Compound, System, Method, Remark, Result
"distorted cubic TaN(100), bare, with adsorbed HBr", "coverage 0.65 per nm², reacted: split into Br (on Ta) and H (on Ta), 1 Br-H bond opened", vdW-DF2, "the thin slab distorts; the surface is metastable, as it has a lower form", "shortest interfacial Br-Ta bond, adsorbate Br to substrate Ta 2.62 Å"
"the aqueous oxidation of the Si-Si bond of SiH(OH)-Si on an edge of a ten-atom cage cut from silicon and capped with H, as on a (100) face (a cluster model of silicon) by H2O2", "3 further explicit waters, etchant at 1 mol/L, multistep oxidation", r2SCAN-D4/SMD//B3LYP-D4, this method missed its lab check, "ΔG(separated reactants → reactant complex) at 25 °C 16.9 kJ mol⁻¹; free energy of intermediate 1 (adduct) at 25 °C with respect to the separated reactants 58.7 kJ mol⁻¹; G(TS2) − G(separated reactants) for H transfer at 25 °C 62.1 kJ mol⁻¹; ΔG(IM2) relative to isolated reactants (adduct, T = 25 °C) 54.4 kJ mol⁻¹; Gibbs energy of the third transition state relative to the separated reactants (Si-O forms, Si-Si breaks, O-O breaks and 3 H transfers, 25 °C) 45.9 kJ/mol; relative Gibbs energy of the post-reaction complex (25 °C, separated reactants as zero) -478.8 kJ mol⁻¹"
"aqueous GeF₃-OGe(OH)₃ + F⁻ reaction (Ge–O cleavage, GeO₂ cluster model)", "1 M etchant, 3 more waters treated explicitly, associative channel", PBE0-D3(BJ)/SMD//B3LYP-D4, this method missed its lab check, "effective activation Gibbs energy at 25 °C (maximum rise above the lowest preceding minimum, reactants included) 32.7 kJ mol⁻¹; log10 of the Eyring rate constant per bond (s⁻¹) at 25 °C and 1 M etchant 7.1"
wurtzite ZnO, "Al dopant on a Zn site neighboring a Na dopant on a Zn site, charge 0, atom: Al with 4 O at 1.75 to 1.80 Å, part of the defect", r2SCAN ΔSCF, "such values missed their lab check, which had only other elements", Al 2p core-level shift with respect to Al_Zn in the +1 charge state -0.55 eV; initial-state contribution to the Al 2p core-level shift relative to substitutional Al on the Zn site in charge state +1 -0.57 eV; core-hole screening contribution to the Al 2p binding-energy shift with respect to substitutional Al_Zn with charge +1 0.02 eV